Simulation summary

Task: estimate the RPBE ΔSCF on r²SCAN+rVV10 geometries result for a C atom (bonded to 3 H and C; one of 3 alike) of intact adsorbed AlEt3 on 0.25 ML O(hcp)/Ru(0001)-(2×2) (adsorption density 0.99 nm⁻²) (remark: not checked against measurements).
Answer: core-level C 1s binding-energy shift (relative to C bonded to 3 H and C in gaseous AlEt3, after adding the adsorbate-free surface's work function) -1.40 eV

Q: What does r²SCAN ΔSCF on r²SCAN+rVV10 geometries give for a C atom (bonded to H, 2 C and Mg, and to Ir of the surface) of intact adsorbed MgCp2 on p(2×2)-O/Ir(111) (0.25 ML, fcc hollow) (adsorption density 0.98 nm⁻²) (remark: not checked against measurements; partly dissociated, with a bond stretched by over 18%)?
A: The core-level C 1s binding-energy shift (relative to C bonded to H, 2 C and Mg in gaseous MgCp2, after adding the adsorbate-free surface's work function) is -0.32 eV, the initial-state part of the C 1s shift (relative to C bonded to H, 2 C and Mg in gaseous MgCp2, after adding the adsorbate-free surface's work function) is 2.15 eV and the final-state (screening) part of the C 1s shift (relative to C bonded to H, 2 C and Mg in gaseous MgCp2, after adding the adsorbate-free surface's work function) is -2.47 eV.

Task: estimate the r²SCAN ΔSCF on r²SCAN+rVV10 geometries result for a C atom (bonded to O and 2 C) of intact adsorbed acetone on dried a-SiO$_2$ with strained, exposed Si atoms and 1.4 free OH groups per nm² (adsorption density 0.69 nm⁻²) (remark: not checked against measurements; one small patch, and a learned potential made the glass; the surface is metastable, as it has a lower form; at best metastable, as a reacted form is lower; less sure, as electrons probably drifted into a level that the hole pulls down).
Answer: core-level C 1s binding-energy shift (relative to C bonded to O and 2 C in gaseous acetone) 1.11 eV and final-state (screening) part of the C 1s shift (relative to C bonded to O and 2 C in gaseous acetone) -1.88 eV

Task: estimate the PBEsol ΔSCF on r²SCAN+rVV10 geometries result for a C atom (in C12H30HfN3; bonded to 2 H, N and C; one of 6 alike) of the adsorbed product of the step Si-H* + Hf(NEt2)4 → Si-Hf(NEt2)3* + HNEt2 on (2×1)-reconstructed Si(100) surface with each dimer atom capped by one H (adsorption density 0.85 nm⁻²) (remark: not checked against measurements; the product may have lower forms).
Answer: core-level C 1s binding-energy shift (relative to C bonded to 2 H, N and C in gaseous Hf(NEt2)4) 0.15 eV

Task: estimate the RPBE ΔSCF on r²SCAN+rVV10 geometries result for a C atom (in C10H24MoN3; bonded to 3 H and N; one of 2 alike) of reacted Mo(NtBu)2(NMe2)2 (split into C10H24MoN3 (on Mo) and C2H6N (on Mo)) on pristine Mo(110) (adsorption density 0.65 nm⁻²) (remark: not checked against measurements; other products may be lower).
Answer: core-level C 1s binding-energy shift (relative to C bonded to 3 H and N in gaseous Mo(NtBu)2(NMe2)2, after adding the adsorbate-free surface's work function) -0.78 eV

Task: estimate the r²SCAN ΔSCF on r²SCAN+rVV10 geometries result for a C atom (bonded to O and Ru, and to 2 Ru and Al of the surface; one of 3 alike) of intact adsorbed tricarbonyl(2,3-dimethylbutadiene)ruthenium on clean (110) surface of RuAl (adsorption density 1.00 nm⁻²) (remark: not checked against measurements; at best metastable, as a reacted form is lower).
Answer: chemical shift ΔE$_b$ of the C 1s photoelectron line, aligned to vacuum by adding the pre-adsorption work function and referred to C attached to O and Ru in gas-phase Ru(dmbd)(CO)$_3$ -2.89 eV, initial-state part of the C 1s shift (relative to C bonded to O and Ru in gaseous Ru(dmbd)(CO)3, after adding the adsorbate-free surface's work function) 0.22 eV and final-state (screening) part of the C 1s shift (relative to C bonded to O and Ru in gaseous Ru(dmbd)(CO)3, after adding the adsorbate-free surface's work function) -3.11 eV

Q: What does PBEsol ΔSCF on r²SCAN geometries give for F incorporated on the C sublattice in 4H-CSi (space group P6$_3$mc) (4H polytype, charge -1, on the C site with 4 Si at 1.88 to 1.90 Å, atom: C with 4 Si at 1.85 to 1.89 Å, 2.6 Å from the defect) (remark: such values missed their lab check)?
A: The C 1s binding energy shift with respect to the corresponding site in the pristine bulk is -0.48 eV and the C 1s BE shift referenced to the mean over C sites in the pristine host is -0.45 eV.

Task: estimate the HSE06 ΔSCF on r²SCAN+rVV10 geometries result for a C atom (in C2H6N; bonded to 3 H and N; one of 2 alike) of the adsorbed product of the step HfCp(NMe2)3 → Hf(C5H5)(NMe2)2* + NMe2* on bare monoclinic HfO2(-111) (coverage 0.76 per nm²) (remark: not checked against measurements; the product may have lower forms).
Answer: C 1s binding energy shift vs. C bound to 3 H and N in HfCp(NMe2)3 vapor -0.82 eV

Task: estimate the PBEsol ΔSCF on r²SCAN+rVV10 geometries result for a C atom (in C2H5Al; bonded to 3 H and C) of reacted AlEt3 (split into C2H5Al (on Co and Si) and 2 × C2H5 (on Si)) on bare CoSi2(111), ending in a Si-Co-Si trilayer (coverage 0.91 per nm²) (remark: not checked against measurements; other products may be lower).
Answer: core-level C 1s binding-energy shift (relative to C bonded to 3 H and C in gaseous AlEt3, after adding the adsorbate-free surface's work function) -0.78 eV

Task: estimate the RPBE ΔSCF on r²SCAN+rVV10 geometries result for a C atom (bonded to 3 H and Al; one of 2 alike) of intact adsorbed AlMe2Cl on pristine Al(111) (adsorption density 0.91 nm⁻²) (remark: not checked against measurements).
Answer: C 1s binding energy shift relative to C bonded to 3 H and Al in gas-phase AlMe2Cl, with the work function of the adsorbate-free surface added -2.55 eV

Q: What does HSE06 ΔSCF on r²SCAN+rVV10 geometries give for a C atom (in C2H5S; bonded to 2 H, C and S) of the adsorbed product of the step OH* + EtSH → SEt* + H2O on hydroxylated cubic bixbyite Y$_2$O$_3$(111) (3.1 bridging OH/nm²) (adsorption density 0.52 nm⁻²) (remark: not checked against measurements; the product may have lower forms)?
A: The core-level C 1s binding-energy shift (relative to C bonded to 2 H, C and S in gaseous EtSH) is -1.85 eV.

Q: What does r²SCAN ΔSCF on r²SCAN+rVV10 geometries give for a C atom (in C8H25HfN4; bonded to 3 H and N; C-N 1.48 Å; one of 2 alike) of reacted Hf(NMe2)4 (turned into C8H25HfN4 (with H from the slab, on O)) on β-Si$_3$N$_4$(0001) slab terminated by 6.0 OH and 6.0 NH per square nanometer of surface (adsorption density 0.67 nm⁻²) (remark: not checked against measurements; the surface is metastable, as it has a lower form; other products may be lower)?
A: The C 1s ΔBE (ref.: C bound to 3 H and 1 N in gaseous Hf[N(CH3)2]4) is 0.58 eV, the initial-state contribution to the C 1s core-level shift relative to C bonded to 3 H and N in gas-phase Hf(NMe2)4 is 1.38 eV and the ΔBE_final-state(C 1s) vs. C bonded to 3 H and N in Hf(NMe2)4(g) is -0.80 eV.

Task: estimate the r²SCAN ΔSCF on r²SCAN+rVV10 geometries result for a C atom (bonded to O and Mo; one of 4 alike) of intact adsorbed Mo(CO)6 on structurally distorted (100)-oriented cubic TaN with a bare surface (adsorption density 0.65 nm⁻²) (remark: not checked against measurements; the thin slab distorts; the surface is metastable, as it has a lower form; the slab is probably too thin, so it may be 0.4 eV off).
Answer: C 1s core-level shift (work function of the adsorbate-free surface added) with respect to C bound to O and Mo in gaseous molybdenum hexacarbonyl -3.93 eV, initial-state part of the C 1s shift (relative to C bonded to O and Mo in gaseous hexacarbonylmolybdenum, after adding the adsorbate-free surface's work function) -1.27 eV and final-state (screening) part of the C 1s shift (relative to C bonded to O and Mo in gaseous hexacarbonylmolybdenum, after adding the adsorbate-free surface's work function) -2.66 eV

Task: estimate the r²SCAN ΔSCF on r²SCAN+rVV10 geometries result for a C atom (in C3H9Si; bonded to 3 H and Si, and to W of the surface; one of 2 alike) of reacted SiMe3Cl (split into C3H9Si (on W) and Cl (on W)) on pristine W(110) (adsorption density 0.88 nm⁻²) (remark: not checked against measurements; other products may be lower).
Answer: C 1s core-level shift relative to C bonded to 3 H and Si in gas-phase SiMe3Cl (adsorbate-free surface's work function added) -1.36 eV, initial-state part of the C 1s shift (relative to C bonded to 3 H and Si in gaseous SiMe3Cl, after adding the adsorbate-free surface's work function) 1.51 eV and final-state (screening) part of the C 1s shift (relative to C bonded to 3 H and Si in gaseous SiMe3Cl, after adding the adsorbate-free surface's work function) -2.87 eV

Q: What does r²SCAN ΔSCF on HSE06 geometries give for a C atom (bonded to 4 Si at 1.79 to 1.86 Å; 2.7 Å from the defect's centre; 1.6 Å into the 4H-SiC from the interface at the Si face (0001) of 4H-SiC) at interstitial H (charge 0; spin moment 1 μB; 0.6 Å into the amorphous SiO2 from the interface at the Si face (0001) of 4H-SiC) in a stack of 4H-SiC slab with SiO$_2$-covered polar surfaces (remark: atoms' shifts narrowly missed their lab check; one small model of the interface; the mean of any spin-split line)?
A: The C 1s CLS vs. the mean BE inside defect-free 4H-SiC is -0.68 eV.

Q: What does r²SCAN ΔSCF on r²SCAN+rVV10 geometries give for a C atom (bonded to 2 H, O and C; one of 4 alike) of intact adsorbed Si(OEt)4 on clean (110) surface of NiAl (adsorption density 1.08 nm⁻²) (remark: not checked against measurements; partly dissociated, with a bond stretched by over 18%; the hole is probably overscreened in this small cell)?
A: The core-level C 1s binding-energy shift (relative to C bonded to 2 H, O and C in gaseous Si(OEt)4, after adding the adsorbate-free surface's work function) is -0.38 eV and the final-state (screening) part of the C 1s shift (relative to C bonded to 2 H, O and C in gaseous Si(OEt)4, after adding the adsorbate-free surface's work function) is -1.70 eV.

Task: estimate the HSE06 ΔSCF on r²SCAN+rVV10 geometries result for a C atom (in C6H18N3O3Zr; bonded to 3 H and N; one of 5 alike) of the adsorbed product of the step O-Zr(NMe2)3* + O3 → O-Zr(NMe2)2(NMeCH2-OOOH)* (earlier: Zr(NMe2)4 binds at O-H and loses NMe2 as HNMe2) on hydroxylated monoclinic ZrO2(-111), with 4.5 bridging OH per nm² (coverage 0.75 per nm²) (remark: not checked against measurements; the product may have lower forms).
Answer: C 1s core-electron binding energy shift (ΔCEBE) from C attached to 3 H and one N in gaseous Zr(N(CH3)2)4 -0.52 eV

Q: What does HSE06 ΔSCF on r²SCAN+rVV10 geometries give for a C atom (in C4H10AlO; bonded to H, O and 2 C) of reacted AlMe2(OiPr) (split into C4H10AlO (on Al and O) and CH3 (on Al)) on clean (0001)-oriented α-Al$_2$O$_3$ surface (adsorption density 0.73 nm⁻²) (remark: not checked against measurements; other products may be lower)?
A: The C 1s core-level shift (CLS) referenced to the C atom with H, O and 2 C neighbors in gas-phase Al(CH3)2(OiPr) is 0.20 eV.

Q: What does HSE06 ΔSCF on r²SCAN geometries give for a defect pair of C incorporated on the As sublattice and C incorporated on the As sublattice in CuAu-I ordered In$_{0.5}$Ga$_{0.5}$As (In and Ga in alternate (001) planes (the real alloy is mostly random), charge +2, atom: C with 1 C at 1.26 Å and 1 Ga at 2.03 Å, part of the defect) (remark: such values missed their lab check; one k-point can split like atoms by about 0.3 eV)?
A: The C 1s binding energy minus that of carbon substituting for arsenic in charge state -1 is 1.72 eV.

Task: estimate the HSE06 ΔSCF on r²SCAN+rVV10 geometries result for a C atom (bonded to 2 H, C and Zn, and to Zn of the surface) of intact adsorbed ZnEt2 on bare amorphous InGaZnO4 (coverage 0.86 per nm²) (remark: not checked against measurements; one small patch, and a learned potential made the glass; at best metastable, as a reacted form is lower).
Answer: core-level C 1s binding-energy shift (relative to C bonded to 2 H, C and Zn in gaseous ZnEt2) 0.92 eV

Q: What does RPBE ΔSCF on r²SCAN+rVV10 geometries give for a C atom (bonded to H and 2 C, and to Ti of the surface) of intact adsorbed CoCp(CO)2 on clean (100) surface of TiN (adsorption density 0.86 nm⁻²) (remark: not checked against measurements; partly dissociated, with a bond stretched by over 18%)?
A: The core-level C 1s binding-energy shift (relative to C bonded to H, 2 C and Co in gaseous CoCp(CO)2, after adding the adsorbate-free surface's work function) is -4.18 eV.

Task: estimate the r²SCAN ΔSCF on r²SCAN+rVV10 geometries result for a C atom (bonded to 3 H and C; one of 2 alike) of intact adsorbed AlMe2(OiPr) on pristine (001) facet of C54-type TiSi$_2$ (adsorption density 0.64 nm⁻²) (remark: not checked against measurements; the thin slab distorts; the surface is metastable, as it has a lower form; a bond of the surface opens).
Answer: core-level C 1s binding-energy shift (relative to C bonded to 3 H and C in gaseous AlMe2(OiPr), after adding the adsorbate-free surface's work function) -1.31 eV, initial-state part of the C 1s shift (relative to C bonded to 3 H and C in gaseous AlMe2(OiPr), after adding the adsorbate-free surface's work function) 0.47 eV and final-state (screening) part of the C 1s shift (relative to C bonded to 3 H and C in gaseous AlMe2(OiPr), after adding the adsorbate-free surface's work function) -1.78 eV

Q: What does r²SCAN ΔSCF on r²SCAN+rVV10 geometries give for a C atom (bonded to 3 H and O) of intact adsorbed MeOH on clean (110) surface of InP (adsorption density 0.68 nm⁻²) (remark: not checked against measurements)?
A: The C 1s XPS chemical shift from C bound to 3 H and one O in gaseous methanol is -0.82 eV, the initial-state part of the C 1s shift (relative to C bonded to 3 H and O in gaseous MeOH) is 1.06 eV and the final-state (screening) part of the C 1s shift (relative to C bonded to 3 H and O in gaseous MeOH) is -1.88 eV.

Q: What does HSE06 ΔSCF on r²SCAN+rVV10 geometries give for a C atom (in C2H6Al; bonded to 3 H and Al, and to Al of the surface) of reacted AlMe3 (split into C2H6Al (on Al and N) and CH3 (on Al)) on clean (10-10) surface of AlN (adsorption density 1.08 nm⁻²) (remark: not checked against measurements; other products may be lower)?
A: The C 1s core-electron binding energy shift (ΔCEBE) relative to C attached to 3 H and Al in an isolated Al(CH3)3 molecule is -0.52 eV.

Q: What does PBEsol ΔSCF on r²SCAN+rVV10 geometries give for a C atom (bonded to H and 2 C, and to Si of the surface; one of 3 alike) of intact adsorbed aniline on clean NiSi(010) (Pnma setting, b the shortest axis) (adsorption density 0.89 nm⁻²) (remark: not checked against measurements; the thin slab distorts; the surface is metastable, as it has a lower form)?
A: The C 1s core-electron binding energy shift (ΔCEBE) relative to C attached to H and 2 C in an isolated aniline molecule (adjacent heavy atoms at 1.39 and 1.40 Å), after adding the adsorbate-free slab's work function is -0.37 eV.

Q: What does RPBE ΔSCF on r²SCAN+rVV10 geometries give for a C atom (in CH3O2S; bonded to 3 H and S) of reacted MeSO3H (split into CH3O2S (on Co) and OH (on Co)) on pristine Co(0001) (adsorption density 1.19 nm⁻²) (remark: not checked against measurements; other products may be lower)?
A: The core-level C 1s binding-energy shift (relative to C bonded to 3 H and S in gaseous MeSO3H, after adding the adsorbate-free surface's work function) is -2.06 eV.

Q: What does HSE06 ΔSCF on r²SCAN geometries give for W on C's site in C (space group Fd-3m) (charge +2, atom: C with 3 C at 1.47 to 1.63 Å and 1 W at 1.82 Å, 1.8 Å from the defect) (remark: such values missed their lab check)?
A: The binding-energy shift of the C 1s photoemission peak from its position in the defect-free material is 1.18 eV.